crystal	space group	case	method	remark	surface energy σ [J m-2]
InAl2P3	P3m1	(11-20) surface, 5.9 Å film	DFT (PBE)	doubtful: it includes the strain energy of another functional's geometry	0.82
Ru$_{2}$BaP$_{2}$	I4/mmm	(101) slab, 3.8 Å slab	MACE-MPA-0 (machine-learned potential)	-	1.23
PdPtSi$_{2}$	Pmn2$_{1}$	(100) slab, 7.1 Å slab	DFT (PBE)	doubtful: it includes the strain energy of another functional's geometry	1.56
wurtzite BN	-	(11$\bar{2}$0) slab, 5.1 Å slab	DFT (PBE)	-	2.11